Simulation summary

GGA-PBEsol run on YTi₄Cu₃O₁₂ (space group #204), +1.6% uniaxial strain along [111], other dimensions held finished: density of states within about 0.4 eV of the Fermi energy = 0.345 states/eV per atom, largest local magnetic moment (spin contribution) = 0.001 μB
r²SCAN run on Ta₂W₂Ge₃Si₅ (space group #6), +3.6% uniaxial strain along [001], other dimensions held finished: density of states within about 0.4 eV of the Fermi energy = 0.256 states/eV per atom, strain energy E_s = 23.13 meV/atom, σ_uniaxial (tensile > 0) = 13.59 GPa
LDA run on ZrTiN2 (space group C2/m), C2/m order finished: density of states within about 0.4 eV of the Fermi energy = 0.364 states/eV per atom
RPBE run on La₂Ru₆InSi₃ (space group #25), +3% uniaxial strain along [001], other dimensions held finished: density of states within about 0.4 eV of the Fermi energy = 0.828 states/eV per atom
GGA-PBEsol run on spinel tricobalt tetrasulfide, +2.25% biaxial strain in the (001) plane, other dimensions held finished: density of states within about 0.4 eV of the Fermi energy = 0.652 states/eV per atom, strain energy E_s = 14.29 meV/atom, average in-plane stress (σ_xx + σ_yy)/2 (tensile > 0) = 7.082 GPa
PBE+rVV10L run on WReSe₄ (space group #6) finished: density of states within about 0.4 eV of the Fermi energy = 0.308 states/eV per atom
GGA-PBEsol run on Ta5Hf3C8 (space group R-3m) finished: density of states within about 0.4 eV of the Fermi energy = 0.270 states/eV per atom
LDA run on GeSi₅C₅Sn (space group #6), +2% biaxial strain in the (001) plane finished: density of states within about 0.4 eV of the Fermi energy = 0.105 states/eV per atom